Relaxed structures from a DFT study of an O vacancy near the interface of Al-doped HfO2/SiO2 on Si(001)

They can include metastable forms and reference structures, such as a clean host or a free molecule. Learned potentials proposed many of the starting structures, and made any amorphous part.

A reaction's end (Al4FH5Hf30O129Si122), relaxed in r2SCAN:
291
Lattice="10.8885 0 0 0 10.8885 0 1.0586 -0.7859 38.2747" pbc="T T T"
O 2.985 2.788 0.141
Si 9.408 9.184 0.279
Si 1.965 1.541 0.389
Si 9.958 4.236 0.458
Si 1.227 6.492 0.511
Si 7.261 6.911 0.548
Si 6.468 0.758 0.553
Si 4.112 3.842 0.647
Si 4.821 9.924 0.63
Si 0.231 2.593 1.662
Si 0.107 8.118 1.734
Si 8.322 10.761 1.691
Si 5.647 2.572 1.843
Si 2.878 5.418 1.827
Si 8.416 5.351 1.838
Si 5.692 8.112 1.819
Si 2.998 10.834 1.775
Si 9.722 1.256 3.027
Si 1.543 3.965 3.137
Si 7.025 3.974 3.136
Si 4.277 6.766 3.139
Si 1.558 9.454 3.053
Si 4.265 1.284 3.247
Si 9.721 6.751 3.201
Si 7.06 9.418 3.206
Si 0.197 -0.081 4.432
Si 8.396 2.615 4.467
Si 2.895 2.651 4.55
Si 0.203 5.348 4.502
Si 5.643 5.361 4.471
Si 2.901 8.112 4.481
Si 5.658 10.788 4.536
Si 8.372 8.069 4.581
Si 1.567 6.718 5.847
Si 1.528 1.266 5.865
Si 7.024 1.281 5.856
Si 4.287 4.017 5.857
Si 9.722 3.99 5.862
Si 6.981 6.701 5.892
Si 4.265 9.441 5.88
Si 9.755 9.456 5.856
Si 2.9 -0.083 7.236
Si 8.377 -0.085 7.207
Si 5.644 2.643 7.206
Si 11.072 2.632 7.235
Si 8.354 5.339 7.24
Si 2.93 5.37 7.213
Si 0.199 8.073 7.209
Si 5.617 8.07 7.244
Si 4.282 1.289 8.583
Si 9.708 1.263 8.589
Si 1.572 4.004 8.572
Si 6.986 3.983 8.597
Si 4.261 6.708 8.608
Si 9.719 6.727 8.592
Si 1.533 9.426 8.584
Si 7.006 9.455 8.571
Si 5.656 -0.069 9.943
Si 11.048 -0.114 9.946
Si 8.334 2.602 9.943
Si 11.107 5.366 9.936
Si 2.887 8.073 9.941
Si 2.915 2.642 9.953
Si 5.628 5.346 9.957
Si 8.344 8.098 9.952
Si 9.729 3.969 11.231
Si 4.266 9.443 11.249
Si 1.538 1.24 11.271
Si 4.281 3.99 11.338
Si 1.549 6.733 11.346
Si 6.967 6.742 11.301
Si 7.004 1.266 11.371
Si 9.678 9.455 11.361
Si 2.926 -0.104 12.614
Si 11.037 2.577 12.603
Si 8.395 5.356 12.551
Si 5.642 2.636 12.723
Si 2.945 5.38 12.692
Si 5.558 8.1 12.658
Si 11.052 8.097 12.705
Si 8.319 -0.104 12.796
Si 1.537 3.956 13.887
Si 4.259 1.233 14.033
Si 7.029 4.087 13.974
Si 9.672 6.704 14.004
Si 1.58 9.442 14.024
Si 9.714 1.285 14.125
Si 4.263 6.737 14.131
Si 6.877 9.41 14.116
Si 10.894 5.096 15.205
Si 6.163 5.87 15.248
Si 7.851 7.582 15.201
Si 0.567 0.208 15.33
Si 2.713 2.478 15.256
Si 8.591 2.998 15.321
Si 3.011 8.248 15.485
Si 5.225 10.501 15.463
O 1.61 1.378 15.793
O 9.766 4.05 15.753
O 4.127 9.366 15.931
H 3.325 3.142 16.433
O 0.828 5.564 16.524
H 8.204 7.92 16.599
O 7.883 2.627 16.747
O 5.92 5.429 16.806
O 11.119 10.361 16.753
O 5.668 0.322 16.858
O 2.311 7.666 16.868
Si 1.191 6.712 17.584
O 10.715 7.525 17.915
O 9.871 1.429 17.96
Si 10.562 -0.009 18.168
Si 8.406 2.078 18.17
Si 5.481 5.497 18.344
Si 6.038 0.112 18.424
O 3.968 4.944 18.43
O 7.385 0.966 18.677
O 6.343 9.438 18.672
O 9.49 9.773 18.651
O 1.689 5.988 18.955
O 5.63 6.983 18.958
O 8.205 7.579 18.971
Si 9.697 8.197 18.973
O 6.377 4.508 19.227
O 0.804 0.122 19.335
O 8.56 3.196 19.333
Si 6.719 8.08 19.448
O 4.923 0.646 19.464
Si 2.807 4.961 19.549
O 2.256 3.452 19.869
Si 7.549 4.094 20.226
O 10.371 8.093 20.436
O 8.347 5.422 20.764
Si 0.643 0.598 20.887
O 3.415 5.531 20.945
O 9.852 0.999 21.03
O 6.68 8.256 21.05
Si 2.052 2.56 21.242
O 7.065 0.186 21.272
H 9.84 2.505 21.347
Hf 5.048 0.753 21.438
O 6.858 3.276 21.459
Si 8.521 0.477 21.841
F 9.737 3.368 21.764
O 3.488 2.076 21.899
O 0.871 10.246 21.924
O 4.002 10.197 22.143
Si 8.967 5.835 22.19
O 1.986 7.865 22.183
Hf 10.889 8.401 22.267
O 1.397 3.494 22.355
O 10.594 5.852 22.422
Al 7.555 8.671 22.459
O 8.977 9.896 22.526
Hf 3.161 6.418 22.649
O 8.797 7.411 22.641
O 8.284 1.411 23.163
Al 11.469 4.615 23.346
O 8.176 4.902 23.272
O 5.561 1.476 23.357
Hf 6.922 2.982 23.435
O 4.343 7.759 23.412
Hf 2.891 9.45 23.539
O 1.936 5.635 24.039
O 6.951 9.085 24.062
O 0.795 8.742 24.223
O 5.158 3.789 24.344
Hf 3.857 2.072 24.426
O 2.615 0.404 24.53
O 10.414 3.919 24.584
Hf 8.626 -0.19 24.667
O 10.378 0.72 24.672
O 2.257 3.222 24.958
Hf 5.582 7.99 25.209
Hf 8.727 5.192 25.262
O 6.937 6.255 25.278
O 7.592 3.471 25.371
O 3.937 9.32 25.353
Hf 11.284 2.24 25.454
O 4.295 6.28 25.692
O 10.237 6.362 25.71
O 7.6 0.901 25.819
Hf 2.486 5.117 26.02
Hf 11.052 8.194 26.034
O 9.327 9.362 26.015
Hf 5.692 4.783 26.121
O 4.332 1.474 26.3
Hf 2.976 -0.153 26.66
O 1.515 1.386 26.895
O 3.923 4.1 26.987
O 1.561 6.777 26.962
O 6.32 8.555 27.002
O 10.081 2.318 27.144
O 0.976 4.26 27.133
O 1.484 9.342 27.103
Hf 8.088 2.277 27.165
O 8.688 4.734 27.34
O 6.286 3.27 27.546
O 9.999 7.682 27.847
O 6.137 5.905 27.866
Hf 10.455 5.676 27.991
Hf 8.727 9.298 28.017
O 3.88 9.097 28.18
O 7.978 0.387 28.302
Hf 4.445 2.453 28.289
O 3.171 0.777 28.53
Hf 0.98 2.595 28.518
Hf 2.094 7.98 28.618
Hf 5.64 7.72 28.713
O 3.659 6.651 29.001
O 10.239 10.007 29.039
O 2.757 3.333 29.186
Hf 7.122 4.743 29.159
O 7.659 8.283 29.338
O 7.977 2.851 29.404
O 5.465 0.964 29.459
O 10.834 4.093 29.468
O 11.701 6.581 29.581
O 5.231 3.925 29.789
O 8.948 5.787 29.759
Hf 3.898 -0.536 29.88
Hf 7.434 1.089 30.059
O 1.913 9.482 30.088
Hf 3.599 5.036 30.175
O 0.845 1.501 30.288
O 6.48 6.338 30.429
O 5.083 8.716 30.465
Hf 10.979 -0.426 30.743
Al 8.111 7.114 30.732
Hf 10.951 5.362 31.034
O 8.943 0.196 31.115
O 1.987 4.858 31.444
O 3.84 -0.023 31.769
O 6.587 0.349 31.817
O 4.058 6.157 31.773
Al 1.231 2.205 31.901
O 9.493 6.631 32.035
O 7.508 8.271 31.994
Hf 5.452 7.639 32.24
O 10.123 9.177 32.221
O 10.888 3.474 32.342
O 0.958 7.082 32.518
Si 5.169 0.042 32.646
O 11.48 0.665 32.629
O 2.759 2.489 32.65
Hf 7.991 10.05 32.734
Si 10.403 7.714 32.895
O 7.283 3.462 33.133
Hf 2.578 6.028 33.229
O 6.287 6.073 33.201
O 5.68 9.504 33.219
O 3.545 8.006 33.35
O 5.127 1.406 33.489
O 4.688 3.95 33.516
O 9.17 1.429 33.59
Si 3.95 2.506 33.716
Si 6.194 4.577 33.736
Si 10.7 0.95 34.031
Si 10.962 3.737 34.012
Si 8.303 2.737 34.196
O 1.069 4.943 34.192
O 9.426 3.87 34.547
O 10.124 7.99 34.488
O 11.419 2.274 34.636
O 7.625 -0.45 34.668
O 3.497 -0.433 34.658
Si 3.224 8.864 34.705
O 10.68 -0.337 34.985
O 3.487 5.864 34.992
O 1.64 8.641 34.975
O 3.52 2.129 35.249
O 6.601 4.597 35.288
O 7.504 2.069 35.421
Si 11.03 9.013 35.428
Si 7.088 0.539 35.835
Si 3.891 0.646 35.84
O 4.049 8.222 35.935
O 5.48 0.479 36.148
Si 3.907 6.643 36.322
Si 6.367 4.949 36.821
O 5.305 6.152 36.961
O 10.864 8.89 37.022
O 2.915 0.247 37.089
O 7.854 0.236 37.231
H 10.356 2.904 37.518
O 7.754 5.409 37.476
O 2.794 6.514 37.474
H 5.608 8.825 37.487
O 5.838 3.623 37.554
O 1.244 4.563 38.242
O 9.379 7.226 38.25

A reaction's end (Al4FH5Hf30O129Si122), relaxed in r2SCAN:
291
Lattice="10.8885 0 0 0 10.8885 0 1.0586 -0.7859 38.2747" pbc="T T T"
O 2.993 2.759 0.131
Si 9.416 9.164 0.264
Si 1.973 1.516 0.402
Si 6.482 0.742 0.542
Si 9.971 4.223 0.46
Si 1.238 6.478 0.512
Si 4.118 3.822 0.625
Si 7.268 6.894 0.554
Si 4.832 9.909 0.627
Si 0.246 2.584 1.664
Si 0.121 8.111 1.726
Si 8.34 10.75 1.677
Si 5.664 2.565 1.825
Si 8.434 5.342 1.839
Si 2.897 5.404 1.815
Si 5.707 8.104 1.82
Si 3.018 10.822 1.784
Si 9.736 1.246 3.021
Si 1.573 9.444 3.05
Si 1.563 3.96 3.131
Si 7.04 3.965 3.127
Si 4.292 6.756 3.131
Si 4.289 1.282 3.24
Si 9.739 6.747 3.195
Si 7.08 9.414 3.198
Si 0.218 -0.083 4.426
Si 8.415 2.612 4.459
Si 2.92 2.652 4.542
Si 0.226 5.349 4.494
Si 5.665 5.359 4.463
Si 2.922 8.107 4.474
Si 5.684 10.79 4.528
Si 8.395 8.07 4.574
Si 4.311 4.019 5.85
Si 1.589 6.72 5.841
Si 9.777 9.458 5.849
Si 1.552 1.269 5.854
Si 7.047 1.283 5.851
Si 9.744 3.993 5.85
Si 7.005 6.704 5.881
Si 4.289 9.443 5.868
Si 2.929 -0.075 7.224
Si 8.405 -0.078 7.199
Si 0.212 2.641 7.222
Si 5.671 2.65 7.199
Si 8.383 5.348 7.228
Si 2.959 5.377 7.203
Si 0.226 8.08 7.201
Si 5.646 8.079 7.231
Si 4.309 1.299 8.576
Si 9.738 1.274 8.575
Si 1.601 4.014 8.559
Si 7.014 3.996 8.585
Si 4.29 6.721 8.593
Si 9.748 6.737 8.583
Si 1.562 9.438 8.572
Si 7.033 9.465 8.561
Si 5.689 -0.055 9.934
Si 11.082 -0.096 9.932
Si 8.369 2.618 9.925
Si 2.945 2.657 9.943
Si 5.659 5.365 9.941
Si 11.144 5.381 9.924
Si 2.923 8.092 9.927
Si 8.378 8.115 9.941
Si 9.767 3.98 11.212
Si 4.297 9.461 11.241
Si 1.569 1.259 11.263
Si 4.313 4.01 11.322
Si 1.588 6.756 11.329
Si 6.997 6.762 11.283
Si 9.713 9.48 11.347
Si 7.042 1.286 11.355
Si 8.432 5.374 12.516
Si 2.961 -0.076 12.607
Si 11.068 2.595 12.598
Si 5.598 8.126 12.648
Si 5.681 2.66 12.701
Si 2.983 5.407 12.677
Si 11.097 8.129 12.684
Si 8.362 -0.071 12.786
Si 1.569 3.987 13.867
Si 7.075 4.109 13.943
Si 4.3 1.268 14.018
Si 9.705 6.732 13.956
Si 1.611 9.477 14.019
Si 9.748 1.312 14.137
Si 4.308 6.758 14.12
Si 6.918 9.452 14.098
Si 2.757 2.524 15.233
Si 10.914 5.133 15.166
Si 6.236 5.905 15.203
Si 7.904 7.624 15.16
Si 0.612 0.246 15.344
Si 8.619 3.034 15.326
Si 3.064 8.286 15.452
Si 5.271 10.545 15.454
O 9.797 4.09 15.74
O 1.659 1.424 15.775
O 4.178 9.401 15.902
H 3.374 3.195 16.404
O 0.843 5.651 16.464
H 8.262 7.933 16.564
O 7.9 2.691 16.756
O 6.103 5.458 16.773
O 2.37 7.718 16.836
O 11.193 10.438 16.794
O 5.692 0.351 16.867
Si 1.232 6.78 17.532
O 9.884 1.5 17.941
O 10.789 7.627 17.889
Si 10.636 0.101 18.199
Si 8.42 2.131 18.18
O 4.025 5.101 18.25
Si 5.568 5.562 18.276
Si 6.071 0.141 18.43
O 7.4 1.016 18.688
O 6.433 9.483 18.681
O 9.6 9.859 18.715
O 1.713 6.027 18.886
O 5.743 7.033 18.903
O 8.303 7.63 18.93
Si 9.783 8.267 18.971
O 6.352 4.531 19.22
O 0.875 0.353 19.35
O 8.553 3.224 19.37
Si 2.926 5.09 19.43
Si 6.822 8.114 19.423
O 4.95 0.624 19.491
O 2.484 3.54 19.758
Si 7.504 4.101 20.232
O 10.415 8.118 20.447
O 8.339 5.374 20.826
O 3.542 5.755 20.77
Si 0.644 0.862 20.892
O 9.85 1.03 20.993
O 6.812 8.272 21.03
Si 2.194 2.804 21.197
O 7.072 0.326 21.355
Hf 5.04 0.733 21.463
O 6.778 3.295 21.454
Si 8.568 0.516 21.801
O 0.909 -0.427 21.904
O 3.493 2.057 21.898
O 1.868 7.882 22.132
O 1.936 4.076 22.207
Hf 10.912 8.686 22.221
O 4.084 10.119 22.188
Si 9.026 5.694 22.253
O 10.547 5.3 22.461
Hf 2.856 6.242 22.537
Al 7.662 8.527 22.476
O 8.942 9.928 22.548
O 8.969 7.314 22.666
O 8.435 1.602 23.111
F 11.056 2.435 23.185
H 9.33 1.977 23.283
O 8.114 4.83 23.32
O 5.535 1.477 23.411
Hf 6.711 3.114 23.443
O 4.106 7.512 23.422
Al 0.682 4.255 23.502
Hf 2.904 9.343 23.512
O 6.963 8.933 24.042
O 1.74 5.672 24.183
O 0.733 8.754 24.208
O 5.005 3.836 24.292
Hf 3.746 2.043 24.431
O 2.582 0.35 24.497
Hf 8.441 -0.427 24.793
O 10.174 0.486 24.78
O 2.057 3.209 24.813
O 10.332 3.945 24.881
Hf 5.455 7.817 25.164
Hf 8.679 5.096 25.345
O 6.828 6.154 25.264
O 3.887 9.247 25.307
Hf 11.152 2.064 25.401
O 7.431 3.418 25.386
O 7.509 0.842 25.815
O 4.218 6.221 25.795
Hf 2.39 5.126 26.042
Hf 11.054 8.157 26.017
O 9.963 6.425 26.065
Hf 5.605 4.713 26.161
O 9.203 9.205 26.152
O 4.272 1.437 26.27
Hf 2.943 -0.205 26.636
O 1.485 1.4 26.826
O 3.821 3.976 26.919
O 1.568 6.824 26.862
O 6.066 8.44 26.934
O 1.393 9.395 27.034
O 10.009 2.229 27.148
Hf 8.008 2.234 27.183
O 0.921 4.318 27.272
O 8.586 4.576 27.393
O 6.197 3.21 27.59
O 6.073 5.842 27.866
Hf 10.368 5.654 28.072
O 10.423 7.848 28.144
O 3.723 9.094 28.161
Hf 8.936 9.379 28.176
O 7.914 0.341 28.302
Hf 4.34 2.426 28.296
O 3.088 0.746 28.512
Hf 0.869 2.544 28.506
Hf 1.906 7.979 28.604
Hf 5.504 7.669 28.66
O 3.572 6.666 28.94
O 10.373 -0.505 28.992
O 2.66 3.298 29.161
Hf 7.026 4.695 29.179
O 7.736 8.284 29.281
O 5.382 0.931 29.471
O 7.869 2.8 29.454
O 10.693 3.977 29.534
O 0.936 6.326 29.6
O 8.907 5.791 29.702
O 5.089 3.961 29.772
Hf 3.818 -0.566 29.868
Hf 7.352 1.026 30.067
Hf 3.416 5.037 30.111
O 1.824 9.439 30.124
O 0.884 1.54 30.349
O 6.449 6.349 30.401
O 5.053 8.71 30.407
Al 8.085 7.116 30.682
Hf 10.996 -0.363 30.806
O 8.89 0.121 31.11
Hf 10.913 5.242 31.08
O 1.941 4.685 31.52
O 3.966 6.13 31.712
O 3.793 -0.073 31.771
O 6.542 0.305 31.83
Al 1.238 2.264 31.943
O 9.473 6.599 31.991
O 7.474 8.234 31.968
Hf 5.402 7.59 32.183
O 10.132 9.135 32.193
O 10.821 3.454 32.423
O 0.936 6.987 32.513
Si 5.12 -0.011 32.652
O 11.456 0.696 32.654
O 2.741 2.434 32.745
Hf 7.949 9.996 32.73
Si 10.395 7.668 32.863
O 7.269 3.444 33.135
Hf 2.56 5.952 33.246
O 6.221 6.035 33.16
O 5.64 9.441 33.199
O 3.519 7.948 33.337
O 5.105 1.344 33.513
O 9.14 1.411 33.612
O 4.678 3.904 33.562
Si 6.176 4.553 33.737
Si 3.95 2.459 33.776
Si 10.668 0.937 34.058
Si 10.919 3.714 34.096
Si 8.266 2.711 34.216
O 1.045 4.908 34.26
O 10.107 7.948 34.457
O 9.379 3.841 34.616
O 3.473 -0.474 34.662
O 7.597 -0.497 34.663
O 11.373 2.246 34.708
Si 3.207 8.819 34.687
O 10.654 -0.38 34.969
O 3.486 5.824 34.999
O 1.622 8.596 34.952
O 3.537 2.081 35.31
O 6.623 4.613 35.277
O 7.435 2.031 35.413
Si 11.011 8.968 35.403
Si 7.066 0.49 35.832
Si 3.881 0.581 35.864
O 4.041 8.192 35.918
O 5.467 0.394 36.17
Si 3.909 6.619 36.319
Si 6.372 4.936 36.816
O 5.309 6.138 36.961
O 10.856 8.851 36.998
O 2.906 0.188 37.114
O 7.863 0.209 37.217
H 10.365 2.889 37.523
O 5.828 3.601 37.524
O 7.754 5.382 37.49
O 2.798 6.501 37.473
H 5.607 8.8 37.489
O 1.256 4.549 38.241
O 9.384 7.206 38.248

A reaction's end (Al4FH5Hf30O129Si122), relaxed in r2SCAN:
291
Lattice="10.8885 0 0 0 10.8885 0 1.0586 -0.7859 38.2747" pbc="T T T"
O 3.008 2.793 0.128
Si 9.418 9.192 0.278
Si 1.981 1.556 0.4
Si 9.986 4.247 0.461
Si 1.25 6.505 0.522
Si 7.271 6.915 0.534
Si 6.476 0.764 0.551
Si 4.833 9.929 0.633
Si 4.129 3.847 0.651
Si 0.26 2.614 1.673
Si 0.132 8.14 1.731
Si 8.345 10.781 1.681
Si 3.023 -0.035 1.781
Si 5.673 2.585 1.842
Si 2.907 5.432 1.829
Si 8.438 5.366 1.827
Si 5.719 8.123 1.817
Si 9.752 1.272 3.025
Si 1.577 3.986 3.143
Si 7.058 3.99 3.13
Si 4.311 6.781 3.138
Si 1.587 9.474 3.052
Si 4.298 1.302 3.249
Si 9.748 6.769 3.191
Si 7.093 9.437 3.198
Si 0.238 -0.054 4.432
Si 5.702 -0.075 4.531
Si 8.438 2.643 4.462
Si 0.242 5.379 4.497
Si 5.689 5.386 4.468
Si 2.943 8.14 4.474
Si 2.94 2.68 4.551
Si 8.415 8.098 4.574
Si 7.072 1.31 5.85
Si 1.615 6.751 5.84
Si 1.576 1.296 5.863
Si 4.339 4.046 5.855
Si 9.768 4.02 5.856
Si 7.031 6.731 5.886
Si 4.313 9.469 5.873
Si 9.8 9.483 5.853
Si 2.96 -0.047 7.23
Si 8.433 -0.045 7.201
Si 0.241 2.673 7.228
Si 5.704 2.678 7.202
Si 2.992 5.414 7.202
Si 8.414 5.379 7.234
Si 0.258 8.11 7.205
Si 5.675 8.109 7.235
Si 4.346 1.325 8.579
Si 9.773 1.303 8.581
Si 7.051 4.022 8.588
Si 1.638 4.053 8.555
Si 4.327 6.751 8.6
Si 9.787 6.763 8.588
Si 1.597 9.466 8.577
Si 7.063 9.497 8.561
Si 11.124 -0.064 9.938
Si 5.726 -0.025 9.945
Si 2.984 2.697 9.93
Si 8.413 2.654 9.933
Si 0.302 5.413 9.933
Si 5.704 5.394 9.946
Si 2.961 8.123 9.933
Si 8.42 8.153 9.932
Si 9.825 4.005 11.225
Si 1.612 1.308 11.253
Si 4.353 4.037 11.318
Si 1.634 6.79 11.345
Si 7.059 6.793 11.275
Si 4.328 9.494 11.253
Si 9.755 9.505 11.348
Si 7.091 1.318 11.359
Si 8.516 5.426 12.516
Si 2.999 -0.009 12.604
Si 11.122 2.616 12.624
Si 5.651 8.145 12.63
Si 5.728 2.696 12.695
Si 3.027 5.423 12.683
Si 11.141 8.168 12.699
Si 8.426 -0.032 12.787
Si 1.624 4.004 13.898
Si 7.148 4.147 13.902
Si 4.359 1.306 14.025
Si 9.793 6.752 14.003
Si 1.626 9.571 14.008
Si 4.373 6.768 14.103
Si 6.98 9.477 14.06
Si 9.813 1.326 14.178
Si 7.971 7.676 15.147
Si 10.989 5.131 15.241
Si 6.337 5.941 15.168
Si 2.824 2.547 15.266
Si 8.663 3.061 15.306
Si 3.105 8.345 15.321
Si 5.34 10.549 15.416
Si 0.657 0.281 15.476
O 1.727 1.459 15.835
O 9.841 4.099 15.784
O 4.231 9.414 15.825
H 3.454 3.23 16.423
O 0.95 5.598 16.554
O 2.294 7.842 16.646
H 8.272 7.997 16.562
O 7.861 2.675 16.672
O 6.34 5.466 16.742
O 5.769 0.272 16.851
O 11.262 -0.345 16.976
Si 1.264 6.898 17.453
O 10.73 7.602 17.754
O 9.558 1.28 18
O 4.148 5.426 18.07
Si 8.23 2.169 18.16
Si 5.711 5.779 18.177
Si 10.555 0.083 18.361
Si 5.969 0.17 18.46
O 5.79 7.321 18.631
O 6.978 1.397 18.776
O 6.76 9.692 18.799
O 1.92 6.499 18.872
O 8.324 7.582 18.988
Si 9.853 8.084 19.019
O 9.765 9.7 18.96
O 8.525 3.352 19.222
O 6.398 4.866 19.304
Si 3.119 5.506 19.302
O 4.645 0.334 19.357
Si 6.882 8.216 19.412
O 2.563 4.014 19.507
O 0.611 0.543 19.635
Si 7.551 4.201 20.186
O 10.532 7.588 20.392
H 0.681 2.945 20.573
O 3.813 5.978 20.695
Si 2.076 3.269 20.848
O 8.549 5.335 20.808
O 9.312 0.921 21.004
O 6.692 8.177 21.017
Si 10.868 0.426 21.131
O 3.109 2.103 21.236
O 6.551 0.403 21.275
Hf 4.534 0.713 21.314
O 6.817 3.392 21.397
O 11.114 9.883 21.799
Si 8.005 0.518 21.863
O 2.029 4.359 22.117
F 0.632 1.409 22.214
O 2.052 7.655 22.211
Hf 10.973 7.987 22.233
O 3.676 10.103 22.192
Si 9.027 5.707 22.279
Hf 3.222 6.158 22.546
Al 7.471 8.472 22.506
O 8.442 9.96 22.537
O 10.623 5.633 22.628
O 8.849 7.319 22.658
O 7.912 1.416 23.241
O 5.04 1.657 23.262
Hf 6.635 3.024 23.334
O 8.112 4.806 23.276
Al 0.86 4.43 23.542
O 4.298 7.502 23.569
Hf 2.896 9.197 23.701
O 6.857 8.83 24.129
O 0.847 8.599 24.243
O 5 3.938 24.281
O 1.984 5.661 24.282
O 1.895 3.046 24.465
O 10.339 3.755 24.52
Hf 8.413 -0.312 24.628
O 10.187 0.525 24.602
O 2.657 0.262 24.656
Hf 3.71 2.127 24.745
O 7.39 3.371 25.341
Hf 8.708 5.006 25.255
O 6.893 6.108 25.323
Hf 5.557 7.826 25.323
Hf 11.125 2.03 25.352
O 3.94 9.154 25.488
O 10.152 6.267 25.716
O 7.467 0.777 25.866
O 4.273 6.233 26.03
Hf 10.931 8.141 26.028
O 9.204 9.262 25.977
Hf 5.662 4.653 26.144
Hf 2.46 5.236 26.149
O 4.39 1.228 26.452
O 3.779 3.694 26.582
Hf 2.938 -0.285 26.697
O 1.57 1.452 26.758
O 1.433 6.764 27.039
O 10.013 2.17 27.105
O 0.91 4.231 27.095
O 6.363 8.472 27.105
O 1.37 9.284 27.132
Hf 7.995 2.164 27.16
O 8.635 4.573 27.322
O 6.189 3.177 27.584
O 9.835 7.59 27.821
O 6.073 5.784 27.917
Hf 10.362 5.609 27.98
Hf 8.55 9.178 27.983
O 3.797 9.017 28.228
O 7.865 0.296 28.319
Hf 4.36 2.314 28.308
Hf 0.931 2.553 28.434
O 2.994 0.715 28.595
Hf 1.989 7.936 28.677
Hf 5.578 7.612 28.774
O 3.546 6.537 29.017
O 10.095 9.903 29.026
O 2.716 3.349 29.076
Hf 7.041 4.63 29.21
O 7.912 2.751 29.408
O 10.791 4.042 29.434
O 7.575 8.195 29.404
O 5.346 0.866 29.475
O 11.563 6.564 29.594
O 5.164 3.806 29.835
O 8.848 5.682 29.784
Hf 3.795 -0.605 29.916
Hf 7.342 1.003 30.067
O 1.81 9.43 30.116
O 11.645 1.473 30.237
Hf 3.554 4.955 30.23
O 6.386 6.253 30.457
O 4.985 8.628 30.497
Hf 10.859 -0.461 30.695
Al 8.027 7.028 30.771
Hf 10.866 5.301 31.021
O 8.856 0.155 31.122
O 1.91 4.813 31.427
O 3.756 -0.109 31.804
O 6.501 0.254 31.816
O 3.99 6.099 31.814
Al 1.164 2.155 31.859
O 9.42 6.575 32.039
O 7.427 8.202 32.029
O 10.036 9.13 32.206
O 10.828 3.426 32.326
Hf 5.374 7.59 32.282
O 11.772 7.037 32.511
O 11.414 0.622 32.588
O 2.703 2.448 32.606
Si 5.092 -0.026 32.669
Hf 7.925 9.985 32.744
Si 10.332 7.672 32.886
O 7.229 3.418 33.112
Hf 2.499 5.998 33.243
O 6.231 6.024 33.214
O 3.471 7.978 33.343
O 5.608 9.448 33.266
O 5.064 1.364 33.468
O 4.637 3.903 33.517
O 9.114 1.385 33.572
Si 3.885 2.464 33.692
Si 6.145 4.525 33.737
Si 10.647 0.903 33.997
Si 10.91 3.683 33.997
Si 8.251 2.693 34.176
O 1.019 4.885 34.19
O 9.376 3.823 34.531
O 10.071 7.952 34.483
O 11.371 2.22 34.609
O 3.423 -0.454 34.662
O 7.579 -0.497 34.671
Si 3.171 8.839 34.7
O 10.635 -0.382 34.95
O 3.438 5.848 34.991
O 1.593 8.588 34.975
O 3.458 2.098 35.228
O 6.587 4.548 35.279
O 7.447 2.03 35.398
Si 10.984 8.977 35.415
Si 7.042 0.505 35.828
Si 3.841 0.625 35.837
O 4.032 8.209 35.911
O 5.433 0.449 36.13
Si 3.898 6.633 36.307
Si 6.376 4.946 36.806
O 5.308 6.146 36.916
O 10.841 8.891 37.01
O 2.889 0.248 37.107
O 7.824 0.226 37.218
O 7.762 5.433 37.448
H 10.393 2.908 37.519
O 2.811 6.524 37.482
H 5.612 8.828 37.49
O 5.864 3.631 37.566
O 1.272 4.574 38.248
O 9.397 7.228 38.252
